{"formula": "free-standing ZrO2 slab (parent phase: polar orthorhombic Pca21, orientation: (100), cation layers: 6)", "case": "c-axis polarization, 2 HF added to each side of the slab, in-plane cell area 26 Å²", "xc": "r2SCAN+rVV10", "remark": "not checked against measurements; the bare film is only metastable", "energy change from the bare film (per HF taken up, negative if favorable) [eV]": -2.078}
{"formula": "gas-phase dissociative ionization e⁻ + Nb(O)H(OiPr)2 → Nb(O)H(OiPr) + OiPr⁺ (rearranged) + 2 e⁻", "xc": "B2GP-PLYP-D3(BJ)//ωB97X-D3(BJ)", "remark": "not checked against measurements", "thermochemical threshold energy at 0 K [eV]": 10.72}
{"formula": "alpha-quartz germanium dioxide", "sg": "P3121", "case": "phosphorus–yttrium defect pair (P(Ge)–Y(Ge)), charge +1, spin 1/2, about C1 symmetry, nucleus: Ge with 4 O at 1.74 Å, 3.68 Å from the atom with the most spin", "xc": "PBEsol on HSE06 geometries", "remark": "a lower, rearranged state exists", "quadrupole coupling eQVzz/h of ⁷³Ge [MHz]": 10.0, "net spin on the atom (in its Voronoi cell) [electrons]": 0.000}
{"formula": "uncovered (110) face of molybdenum", "case": "surface Mo atom (bonded to H and 10 Mo, and to C of the adsorbate; level with the adsorbate-free surface's top heavy atom) beside reacted Hf(MeCp)2Me(OMe) (rearranged), coverage = 0.65/nm2", "xc": "r2SCAN+rVV10", "remark": "other products may be lower", "bond length Mo-H [Å]": 1.99, "shortest bond length Mo-Mo [Å]": 2.66, "longest bond length Mo-Mo [Å]": 3.16, "bond length Mo-C (to the adsorbate) [Å]": 2.36}
{"formula": "bare monoclinic HfO2(-111)", "case": "surface Hf atom (bonded to 6 O, and to O of the adsorbate; 1.1 Å below the adsorbate-free surface's top heavy atom) beside intact adsorbed SiMe3(OMe), coverage 0.76 per nm²", "xc": "r2SCAN ΔSCF on r2SCAN+rVV10 geometries", "remark": "its lab check passed, but had no case like this; less sure for a transition metal in a compound", "core-level Hf 4f7/2 binding-energy shift (relative to the substrate's own line) [eV]": 0.33, "initial-state part of the Hf 4f7/2 shift (relative to the substrate's own line) [eV]": 0.28, "final-state (screening) part of the Hf 4f7/2 shift (relative to the substrate's own line) [eV]": 0.05}
{"formula": "clean Si(001)-2x1 with its in-plane lattice constant changed by +3.0%", "case": "reaction S (adatom) + Si (top layer) → S (top layer) + Si (adatom) (an adatom's exchange into the top layer), 2.51 nm² simulation cell", "xc": "transition-state theory on RPBE//r2SCAN+rVV10", "remark": "not checked against measurements; a bare dimer is flat rather than buckled in some state; a lower path may exist; a structure isn't fully relaxed; on this stretched face a flat dimer may be lower; this method's largest rise lies between other states", "log10 of the rate constant of crossing the barrier in s⁻¹ (from an intermediate, 400 °C)": -2.3, "log10 of the rate constant of crossing the barrier in s⁻¹ (from an intermediate, 600 °C)": 1.3, "log10 of the rate constant of crossing the barrier in s⁻¹ (from an intermediate, 800 °C)": 3.5, "log10 of the rate constant of crossing the barrier in s⁻¹ (from an intermediate, 1000 °C)": 5.1}
{"formula": "monolayer of MoS2, then modified (added O: 5.7 per nm²)", "case": "recoil ejection of SO3 from the surface, kick along the outward normal to the group SO3 as a whole with ligands that it shared with its neighbours, which has 1 S-Mo, 1 S-O and 1 O-Mo bonds to the surface and whose S lies 1.18 Å below the highest atom, 1.40 nm² cell at 0 K, one trajectory after a recoil of 3.903 eV", "xc": "r2SCAN molecular dynamics", "remark": "may be off, as the trajectory didn't conserve energy well", "gain in potential energy (at 19.75 fs) [eV]": 1.02, "gain in potential energy (at 43.72 fs) [eV]": 1.48, "gain in potential energy (at 79.5 fs) [eV]": 1.76, "gain in potential energy (at 118.5 fs) [eV]": 2.27, "gain in potential energy (at 160.49 fs) [eV]": 2.38}
{"formula": "elementary step CHCO* + * → CH* + CO* on Ir(100)", "xc": "optB88-vdW//rev-vdW-DF2", "remark": "not checked against measurements", "reaction energy (each species adsorbed separately) [eV]": -1.27}
{"formula": "aluminum nitride (AlN)", "case": "magnesium–silicon defect pair (Mg(Al)–Si(Al)), charge 0, atom: Si with 4 N at 1.73 to 1.79 Å, part of the defect", "xc": "PBEsol ΔSCF on r2SCAN geometries", "remark": "such values missed their lab check; the frozen core may make Si's shifts 10 to 20% too large", "core-level Si 2p binding-energy shift (relative to Si on Al's site at charge +1) [eV]": -0.62}
{"formula": "excess Y atom in non-crystalline LaAlO3", "case": "E_F = E_CBM − E_g/2", "xc": "r2SCAN meta-GGA", "remark": "not checked against measurements; a learned potential made the glass", "most stable charge state [e]": 3}
{"formula": "V_O + NH complex near the a-SiO2/a-InGaZnO4 interface", "case": "6.4 Å into the a-InGaZnO4 from interface 1", "xc": "HISS", "remark": "one site in one model; a metastable level in HSE06; the passivant doesn't stay bonded at the defect; a nearby site is lower; a lower state of another sort isn't counted; includes a wider rearrangement of the stack; an unsure charge correction; the same calculation in HSE06 missed its lab check", "transition level above valence band of amorphous InGaZnO4 (+6/+5) [eV]": 2.04}
{"formula": "clean (10-10)-oriented GaN surface", "case": "C atom (in C2H5; bonded to 3 H and C; 2.4 Å above the adsorbate-free surface's top heavy atom) of reacted AlEt3 (split into C2H5Al (on Ga and N) and 2 × C2H5 (on Ga)), coverage = 1.01/nm2", "xc": "HSE06 ΔSCF on r2SCAN+rVV10 geometries", "remark": "its lab check passed, but had no case like this; other products may be lower", "core-level C 1s binding energy (from the vacuum level of the adsorbate-free surface, calibrated to one measured line) [eV]": 289.45}
{"formula": "H diffusion into the Al/Ru-terminated RuAl(110) surface", "case": "1.3 H atoms/nm², from the lowest-energy site within 2.15 Å below the surface to the lowest-energy site at a depth of 2.15–4.3 Å", "xc": "rev-vdW-DF2", "remark": "not checked against measurements", "overall barrier (without zero-point energy) [eV]": 0.26, "zero-point correction to the barrier [eV]": -0.02, "rate prefactor (300 °C) [s⁻¹]": 9.8e+12}
{"formula": "prereaction complex for gas-phase formation of MoO(HCOO)Cl2 and HCl from MoOCl3 and HCOOH by protonolysis", "case": "spin multiplicity 2", "xc": "ωB97X-D3(BJ)", "entropy at 298 K and 1 bar relative to the separated reactants [J/(mol K)]": -176.3, "total Hirshfeld charge on the first reactant's atoms [e]": -0.16, "net spin population on the first reactant's atoms": 0.98}
{"formula": "β-Si3N4(0001) slab terminated by 6.0 NH2 and 6.0 NH per square nanometer of surface", "case": "N atom (in C2H10N3Si; bonded to 2 C and Si) of the adsorbed product of the step N-SiH(NMe2)2* + N2H4 → N-SiH(NMe2)(NHNH2)* + HNMe2 (earlier: SiH(NMe2)3 binds at N-H and loses NMe2 as HNMe2), coverage = 0.67/nm2", "xc": "HSE06 ΔSCF on r2SCAN+rVV10 geometries", "remark": "not checked against measurements; the product may have lower forms", "core-level N 1s binding-energy shift (relative to N bonded to 2 C and Si in gaseous SiH(NMe2)3) [eV]": -1.01}
{"formula": "Ti(NMe2)4 adsorbed on fluorinated bixbyite In2O3(111), with 3.4 bridging F per nm²", "case": "coverage 0.56 per nm², intact", "xc": "r2SCAN+rVV10", "remark": "a bond of the surface opens", "net Bader charge on the adsorbate [e]": 0.31, "vacuum level shift on adsorption [eV]": -1.18}
{"formula": "clean C54-TiSi2(001)", "case": "surface Ti atom (bonded to 8 Si, and to F of the adsorbate; 0.1 Å above the adsorbate-free surface's top heavy atom; one of 2 alike) beside intact adsorbed TiF4, coverage = 0.64/nm2", "xc": "PBEsol ΔSCF on r2SCAN+rVV10 geometries", "remark": "its lab check passed, but had no case like this; the thin slab distorts; the surface is metastable, as it has a lower form; its calibration, in a metal, may not carry over", "core-level Ti 2p3/2 binding energy (from the Fermi level, calibrated to one measured line) [eV]": 454.22}
{"formula": "Si2CN4", "sg": "Aea2", "case": "Au on Si's site", "xc": "r2SCAN with HSE06 band edges", "remark": "such peaks were too low in GaN", "emission peak if radiative (electron capture at charge -1) [eV]": 2.29}
{"formula": "initially bare α-quartz SiO2(0001), closed by siloxane bridges, after replacing 4.9 O per nm² by 2 Cl each", "case": "removal of one surface atom as SiCl4(g), 1.44 nm² cell", "xc": "r2SCAN+rVV10", "remark": "not checked against measurements; a rebuilt layer, which a real surface needn't reach; an upper bound", "removal energy (at the easiest site found, with any ligands taken from the surface) [eV]": 1.39}
{"formula": "an O vacancy near the interface of HfO2 on Ga-terminated GaAs(001)", "case": "0.4 Å into the amorphous HfO2 from interface 2, the lower cation-terminated (001) face of GaAs against HfO2, at a site bonded to 2 Ga + 1 Hf, Fermi level at the VBM of GaAs, against O2 molecules", "xc": "HSE06 hybrid DFT", "remark": "one site in one model; not checked against measurements", "formation energy (charge +1) [eV]": 4.19, "formation energy (charge 0) [eV]": 3.97, "formation energy (charge -1) [eV]": 5.75, "formation energy (charge -2) [eV]": 7.36}
{"formula": "amorphous indium gallium zinc oxide with an atomic ratio of In:Ga:Zn = 2:3:1", "case": "O atom (bonded to 2 In and 1 Ga; 3.11 Å from the defect) at interstitial H (charge -1; as H on metal; nearest metals In at 1.9 Å, In at 1.9 Å, In at 2.8 Å, Ga at 3.0 Å and Ga at 3.1 Å)", "xc": "LAK on r2SCAN geometries", "remark": "such values missed their lab check; a learned potential made the glass; usually not the lowest form at this charge; includes a lasting rearrangement of the glass", "quadrupole coupling C_Q of ¹⁷O [MHz]": 4.72}
{"formula": "rs-AlN with 12.5 cation% Li and 12.5 cation% V", "case": "fully relaxed Al36Li6V6N48 supercell, one special quasi-random structure", "xc": "DFT-LDA", "remark": "not checked against measurements", "lattice constant a [Å]": 4.030}
{"formula": "IrCl(CO)3 adsorbed on the mixed aluminum/iridium-terminated (110) face of IrAl already covered with 3.9 C2H5 species per square nanometer", "case": "periodic surface cell of 1.02 square nanometres", "xc": "r2SCAN+rVV10//rev-vdW-DF2", "remark": "the same calculation in rev-vdW-DF2 missed its lab check on clean surfaces", "adsorption energy (negative if bound) [eV]": -3.47}
{"formula": "cluster of 3 nickel atoms on the otherwise adsorbate-free (110) face of rutile TiO2", "case": "lowest-lying isomer found, unreacted with the support", "xc": "r2SCAN+rVV10", "remark": "this method missed its lab check; depends on the slab's thickness", "binding energy per atom against isolated adatoms (positive if bound) [eV]": 0.48, "energy to detach one atom as an isolated adatom [eV]": 0.76, "energy per atom relative to the bulk metal [eV]": 1.73, "binding energy per atom against free atoms (positive if bound) [eV]": 3.12}